Computed values

Bi₂Mg₄O in I4/mmm
functional: DFT-r2SCAN
E_f: -0.96 eV/atom

Pt₄SiGe₃ in Cm
functional: AM05
remark: doubtful: it includes the strain energy of another functional's geometry
E_f: -0.37 eV/atom

Al₂La₂O₂Se₃S in Pmc2₁
functional: DFT-r2SCAN
E_f: -2.43 eV/atom

RbGaF4 in P4/mmm
functional: DFT-PBEsol
E_f: -2.73 eV/atom

TiZrN₂ in P3̄m1
functional: DFT-r2SCAN
E_f: -1.79 eV/atom

TiHfN₂S in I4mm
functional: DFT (LDA)
E_f: -1.65 eV/atom

HgBa₂ in I4/mmm
functional: rev-vdW-DF2
E_f: -0.44 eV/atom

AgPtMg₄Ge₂ in P6̄m2
functional: DFT-HSE06
E_f: -0.30 eV/atom